Computed values

Q: What does DFT (LDA) give for Mg-Mo co-doped Pbcn HfO$_{2}$ (6.25 cat.% Mg, 6.25 cat.% Mo) (unstressed, disorder represented by a single Hf$_{28}$Mg$_{2}$Mo$_{2}$O$_{64}$ quasirandom cell) (remark: not checked against measurements)?
A: The calculated energy band gap (counting any defect levels) is 2.25 eV.

Q: What does HSE06 on r2SCAN+rVV10 geometries give for Be-doped m-Hf$_{0.5}$Zr$_{0.5}$O$_{2}$ (P21/c), 3.12 cat% Be, with 1.56% compensating O vacancies (film constrained in plane to the (111) net of the polar phase, biaxially strained by -2%, own lowest-energy orientation, alloy modeled by one Zr$_{16}$Hf$_{15}$BeO$_{63}$ SQS) (remark: not checked against measurements; the monoclinic phase is strongly distorted)?
A: The calculated energy band gap (counting any defect levels) is 5.66 eV.

Task: estimate the HSE06 on r2SCAN+rVV10 geometries result for the polar Pca2₁ phase of ZrO$_{2}$ with 6.25 cat.% Nd and compensating vacancies on 1.56% of O sites ((111) layer under equibiaxial strain of +2%, one Zr$_{30}$Nd$_{2}$O$_{63}$ special quasi-random cell, domain-wall-free switching through Pbcm with oxygen displaced across the cation layers) (remark: 4f levels left out).
Answer: calculated energy band gap (at the transition state) 4.87 eV

Q: What does r2SCAN+rVV10 give for tetragonal (P42/nmc) HfO2 with La on 6.25% of the cation sites and Nb on 6.25% of the cation sites (clamped to the polar phase's (001) plane at 0% biaxial strain, in its own lowest orientation, one quasi-random Hf28La2Nb2O64 cell) (remark: not checked against measurements; the tetragonal cell is distorted, and is tetragonal only on average)?
A: The calculated energy band gap (counting any defect levels) is 3.62 eV.

Q: What does HSE06 on r2SCAN+rVV10 geometries give for the polar Pca2₁ phase of HfO$_{2}$ with 6.25 cat.% La and compensating vacancies on 1.56% of O sites ((001) layer under equibiaxial strain of 0%, one Hf$_{30}$La$_{2}$O$_{63}$ special quasi-random cell, domain-wall-free switching through Pbcm with oxygen displaced across the cation layers)?
A: The calculated energy band gap (at the transition state) is 4.99 eV.

Q: What does HSE06 on r2SCAN+rVV10 geometries give for strontium- and germanium-codoped wurtzite GaN, with 4.17% and 4.17% of cation sites occupied, respectively (stress-free, one Ga$_{44}$Sr$_{2}$Ge$_{2}$N$_{48}$ SQS, homogeneous ferroelectric reversal along the path through the layered-hexagonal nonpolar reference)?
A: The calculated energy band gap (at the transition state) is 2.46 eV.

Task: estimate the HSE06 on r2SCAN+rVV10 geometries result for layered hexagonal AlN co-doped with 25 cat% Be and 25 cat% Hf, held flat (unstressed, disorder represented by a single Al$_{24}$Be$_{12}$Hf$_{12}$N$_{48}$ quasirandom cell) (remark: this method missed its lab check).
Answer: calculated energy band gap (counting any defect levels) 1.60 eV

Q: What does DD-PBE0 on r2SCAN+rVV10 geometries give for a periodic (111) heterostructure of alternating B1-phase SrO and BaO layers (3 cation layers alternating with 1, no applied stress, R$\bar{3}$m space group) (remark: not checked against measurements)?
A: The calculated energy band gap is 4.94 eV.

Q: What does HSE06 on r2SCAN+rVV10 geometries give for zb-GaN:Sr,Ge with Sr on 12.5% and Ge on 12.5% of cation sites (unstressed, disorder represented by a single Ga$_{36}$Sr$_{6}$Ge$_{6}$N$_{48}$ quasirandom cell) (remark: this method missed its lab check)?
A: The calculated energy band gap (counting any defect levels) is 1.91 eV.

Q: What does optB86b-vdW give for a stack of α-In2Se3 (fourfold side up), α-In2Se3 (fourfold side down) and α-In2Se3 (fourfold side down) (bottom to top) in AcBbA CaAbC BcCaB stacking (site order: bottom to top, uppercase = anion) (remark: not checked against measurements; rough, as the gap is nearly or fully closed; a negative gap means that bands overlap)?
A: The calculated energy band gap is -0.08 eV.

Task: estimate the DFT-HSE06 result for Sr-doped polar orthorhombic (Pca2_1) HfO$_{2}$ with Sr on 3.12% of cation sites, compensating vacancies on 1.56% and uncompensated vacancies on 1.56% of the O sites (unstressed, disorder represented by a single Hf$_{31}$SrO$_{62}$ quasirandom cell) (remark: not checked against measurements).
Answer: calculated energy band gap (counting any defect levels) 2.61 eV

Q: What does DD-PBE0 on r2SCAN+rVV10 geometries give for perovskite BaZrO3 with 2 La for Ba and 1 Ba vacancy in 8 formula units (lowest arrangement found, stress-free, space group Pm) (remark: not checked against measurements)?
A: The calculated energy band gap is 5.40 eV.

Q: What does HSE06 on r2SCAN+rVV10 geometries give for zb-GaN:Li,Hf with Li on 2.08% and Hf on 4.17% of cation sites (unstressed, disorder represented by a single Ga$_{45}$Hf$_{2}$LiN$_{48}$ quasirandom cell) (remark: this method missed its lab check)?
A: The calculated energy band gap (counting any defect levels) is 2.64 eV.

Q: What does HSE06 on r2SCAN+rVV10 geometries give for BeO (wurtzite), Mg content 16.7% of cation sites (stress-free, one Be$_{40}$Mg$_{8}$O$_{48}$ SQS, homogeneous ferroelectric reversal along the path through the layered-hexagonal nonpolar reference)?
A: The calculated energy band gap (at the transition state) is 6.99 eV.

Task: estimate the HSE06 on r2SCAN+rVV10 geometries result for calcium- and hafnium-codoped wurtzite AlN, with 16.7% and 16.7% of cation sites occupied, respectively ((0001) thin film, +3% epitaxial strain, one Al$_{32}$Ca$_{8}$Hf$_{8}$N$_{48}$ SQS supercell, lowest unconstrained path found for ferroelectric switching of 48 f.u.).
Answer: calculated energy band gap (at the transition state) 3.20 eV

Q: What does HSE06 on r2SCAN+rVV10 geometries give for yttrium-doped HfO$_{2}$, antipolar orthorhombic phase (Pbca), 6.25% of cation sites doped, 1.56% of oxygen sites vacant as compensation (film constrained in plane to the (001) net of the polar phase, biaxially strained by +1%, own lowest-energy orientation, alloy modeled by one Hf$_{30}$Y$_{2}$O$_{63}$ SQS) (remark: not checked against measurements)?
A: The calculated energy band gap (counting any defect levels) is 5.49 eV.

Task: estimate the HSE06 on r2SCAN+rVV10 geometries result for the polar Pca2₁ phase of HfO$_{2}$ with 12.5 cat.% Y and compensating vacancies on 3.12% of O sites ((001) film with ε$_{xx}$ = ε$_{yy}$ = 0% in the film plane, one Hf$_{28}$Y$_{4}$O$_{62}$ SQS supercell, all polar units switched together via the tetragonal phase) (remark: the tetragonal structure is distorted).
Answer: calculated energy band gap (at the transition state) 5.63 eV

Q: What does HSE06 on r2SCAN+rVV10 geometries give for zinc blende ZnO with Al on 4.17% of the cation sites and compensating vacancies on 2.08% of the cation sites (stress-free, one quasi-random Zn45Al2O48 cell) (remark: this method missed its lab check)?
A: The calculated energy band gap (counting any defect levels) is 2.30 eV.

Q: What does HSE06 on r2SCAN+rVV10 geometries give for w-Al$_{0.67}$Sc$_{0.33}$N:(Si,C) with Si substituting 8.33% of cations and C substituting 8.33% of anions (unstressed, disorder represented by a single Al$_{28}$Sc$_{16}$Si$_{4}$C$_{4}$N$_{44}$ quasirandom cell) (remark: this method missed its lab check)?
A: The calculated energy band gap (counting any defect levels) is 3.09 eV.

Q: What does r2SCAN+rVV10 give for polar orthorhombic (Pca21) HfO2 with Ca on 3.12% of the cation sites and Ta on 6.25% of the cation sites (stress-free, one quasi-random Hf29Ta2CaO64 cell) (remark: not checked against measurements)?
A: The calculated energy band gap (counting any defect levels) is 4.19 eV.

Q: What does HSE06 on r2SCAN+rVV10 geometries give for the polar Pca2₁ phase of ZrO$_{2}$ with 12.5 cat.% Al and compensating vacancies on 3.12% of O sites (film constrained in plane to the (111) net of the polar phase, biaxially strained by +2%, own lowest-energy orientation, alloy modeled by one Zr$_{28}$Al$_{4}$O$_{62}$ SQS) (remark: not checked against measurements; the best-oriented polar phase is strongly distorted)?
A: The calculated energy band gap (counting any defect levels) is 5.32 eV.

Task: estimate the DFT (LDA) result for the polar Pca2₁ phase of ZrO$_{2}$ with 6.25 cat.% Sn (film constrained in plane to the (001) net of the polar phase, biaxially strained by -2%, own lowest-energy orientation, alloy modeled by one Zr$_{30}$Sn$_{2}$O$_{64}$ SQS) (remark: not checked against measurements).
Answer: calculated energy band gap (counting any defect levels) 3.63 eV

Q: What does HSE06 on r2SCAN+rVV10 geometries give for Hf$_{0.5}$Zr$_{0.5}$O$_{2}$ in the polar orthorhombic Pca2_1 phase ((101) layer under equibiaxial strain of +3%, one Hf$_{16}$Zr$_{16}$O$_{64}$ special quasi-random cell, domain-wall-free switching through Pbcm with oxygen displaced across the cation layers)?
A: The calculated energy band gap (at the transition state) is 5.46 eV.

Task: estimate the HSE06 on r2SCAN+rVV10 geometries result for layered hexagonal (held flat) GaN with Ca on 8.33% of the cation sites and Si on 8.33% of the cation sites (clamped to the wurtzite phase's (0001) plane at +2% biaxial strain, one quasi-random Ga40Ca4Si4N48 cell) (remark: this method missed its lab check).
Answer: calculated energy band gap (counting any defect levels) 2.73 eV

Q: What does HSE06 on r2SCAN+rVV10 geometries give for chromium-doped Hf$_{0.5}$Zr$_{0.5}$O$_{2}$, antipolar orthorhombic phase (Pbca), 12.5% of cation sites doped, 3.12% of oxygen sites vacant as compensation (unstressed, disorder represented by a single Hf$_{14}$Zr$_{14}$Cr$_{4}$O$_{62}$ quasirandom cell) (remark: not checked against measurements)?
A: The calculated energy band gap (counting any defect levels) is 4.21 eV.

Q: What does HSE06 on r2SCAN+rVV10 geometries give for the P42/nmc tetragonal polymorph of HfO$_{2}$ with 1.56% of the anion sites substituted by N and 1.56% by F (no external stress, supercell composition Hf$_{32}$O$_{62}$NF) (remark: not checked against measurements)?
A: The calculated energy band gap (counting any defect levels) is 5.60 eV.

Task: estimate the DFT (LDA) result for Hf$_{0.25}$Zr$_{0.75}$O$_{2}$ in the tetragonal P42/nmc structure with Mg replacing 6.25% of the cations, charge-balanced by vacancies on 3.12% of the O sites (unstressed, disorder represented by a single Zr$_{23}$Hf$_{7}$Mg$_{2}$O$_{62}$ quasirandom cell) (remark: not checked against measurements).
Answer: calculated energy band gap (counting any defect levels) 4.05 eV

Q: What does DFT (LDA) give for antipolar orthorhombic (Pbca) ZrO2 with Y on 12.5% of the cation sites and compensating vacancies on 3.12% of the O sites (clamped to the polar phase's (111) plane at +2% biaxial strain, in its own lowest orientation, one quasi-random Zr28Y4O62 cell) (remark: not checked against measurements)?
A: The calculated energy band gap (counting any defect levels) is 3.64 eV.

Task: estimate the HSE06 on r2SCAN+rVV10 geometries result for AlN, layered hexagonal, buckling suppressed by constraint, Si dopant on 6.25% and compensating V$_{cation}$ on 2.08% of cation sites (wz (0001) in-plane lattice, ε$_{∥}$ = -1%, 1 SQS, Al$_{44}$Si$_{3}$N$_{48}$) (remark: this method missed its lab check).
Answer: calculated energy band gap (counting any defect levels) 4.67 eV

Q: What does HSE06 on r2SCAN+rVV10 geometries give for zinc- and silicon-codoped wurtzite AlN, with 16.7% and 16.7% of cation sites occupied, respectively ((0001) thin film, -2% epitaxial strain, one Al$_{32}$Zn$_{8}$Si$_{8}$N$_{48}$ SQS supercell, lowest unconstrained path found for ferroelectric switching of 48 f.u.)?
A: The calculated energy band gap (at the transition state) is 3.82 eV.

Q: What does HSE06 on r2SCAN+rVV10 geometries give for monoclinic (P21/c) Hf0.5Zr0.5O2 with La on 3.12% of the cation sites, Gd on 3.12% of the cation sites and compensating vacancies on 1.56% of the O sites (stress-free, one quasi-random Hf15Zr15LaGdO63 cell) (remark: not checked against measurements; 4f levels left out)?
A: The calculated energy band gap (counting any defect levels) is 5.05 eV.

Q: What does optB86b-vdW give for a bilayer of H-MoSTe (S-Mo-Te from the bottom) on H-MoSTe (Te-Mo-S from the bottom) in AbA CbC stacking (site order: bottom to top, uppercase = anion) (remark: not checked against measurements)?
A: The calculated energy band gap is 0.20 eV.